Simulation summary

r²SCAN+rVV10 predicts that CsTbTe2 (space group P63/mmc) has a CBM effective mass of 0.47 mₑ.
r²SCAN+rVV10 gives Cs2TaSeBr5 (space group I4mm) a CBM effective mass of 1.60 mₑ.
r2SCAN predicts that Ba2La4Ti5O18 (space group R3m) has a CBM effective mass of 2.20 mₑ.
r2SCAN gives CaMgSc4O8 (space group #160) a CBM effective mass of 1.00 mₑ.
r²SCAN+rVV10 predicts that InGeF5 (space group C2/m) has a CBM effective mass of 0.79 mₑ.
r²SCAN+rVV10 predicts that C8H12N2O6 (space group #14) has a CBM effective mass of 6.80 mₑ.
r²SCAN+U predicts that RaLaNiRuO6 (space group #82) has a CBM effective mass of 7.10 mₑ.
r²SCAN+rVV10 gives C2H3Cd2N3O5S (space group #15) a CBM effective mass of 0.60 mₑ.